{"formula": "Ca3VO4", "sg": "#221", "xc": "r²SCAN+U", "calculated direct gap Eg^dir [eV]": 3.23}
{"formula": "CdZn2Ge3As2P4", "sg": "#43", "xc": "r2SCAN meta-GGA", "formation energy [eV/atom]": -0.22}
{"formula": "YHfN2", "sg": "#227", "xc": "r2SCAN meta-GGA", "633 nm reflectivity contrast between light polarizations [points]": 0, "average interband ε2 from 800 to 2500 nm": 6.0, "⟨σ_abs⟩/V over the 700–1350 nm band for a small sphere in H₂O [μm² per μm³]": 2.6, "⟨σ_abs⟩/V over the 400–700 nm band for a small sphere in H₂O [μm² per μm³]": 46.5}
{"formula": "TaO", "sg": "Pm-3m", "xc": "r²SCAN, intrinsic part, bands filled at 300 K", "intrinsic spin Hall conductivity calculated with r²SCAN [ħ/e S/cm]": -136, "unconventional spin Hall conductivity (r²SCAN, spin polarisation along the spin flow) [ħ/e S/cm]": 0}
{"formula": "TaVO4", "sg": "#65", "xc": "r²SCANh", "formation energy [eV/atom]": -3.00}
{"formula": "La3Ga2AlCr2O12", "sg": "I-42d", "xc": "r2SCAN meta-GGA", "maximum atomic magnetic moment μ_max [μB]": 2.45, "μ0M [T]": 0.00, "energetic preference for ferromagnetism over the lowest-lying alternative ordering [meV per magnetic atom]": -1}
{"formula": "GaAl4N5", "sg": "#44", "case": "temperature: 300, grain: 20", "xc": "Boltzmann equation in r²SCAN", "average κL at 300 K (BTE, r2SCAN) [W/m-K]": 111.50, "smallest eigenvalue of the κL tensor at 300 K (r2SCAN-BTE) [W/m-K]": 76.82, "ratio of κL in the most conductive direction to that in the least conductive at 300 K (Boltzmann transport, r²SCAN)": 1.91, "average phonon linewidth-to-frequency ratio at 300 K from the Boltzmann transport equation with r2SCAN [%]": 0.23, "Wigner coherence term as a fraction of the total lattice thermal conductivity at 300 K (r2SCAN, Boltzmann transport) [%]": 0.24, "r2SCAN orientationally averaged lattice thermal conductivity κ_lat for 20 nm grains at 300 K [W/m-K]": 17.5}
{"formula": "Cu2SiSe3", "sg": "#9", "experiment": "density = 5.15 g/cm³ (β, monoclinic)", "xc": "r2SCAN meta-GGA", "density ρ [g/cm^3]": 5.25, "ΔE vs. competing phases [meV atom⁻¹]": 19, "cohesive energy (E_coh) [eV/atom]": 3.69}